First-principles data

r2SCAN gives Sr₂AlIn₃ (space group Cm) an Al-site bond length averaged over the 4 nearest neighbours of 2.883 Å.